First-principles data

## W7Ni (space group Im-3m, cubic)
DFT-PBEsol results
average volume per atom: 15.1 Å^3/atom

## Ca2Al2Te5 (space group P-3m1, trigonal)
PET-OMAD-S+D3(BJ) (machine-learned potential) results
average volume per atom: 30.4 Å^3/atom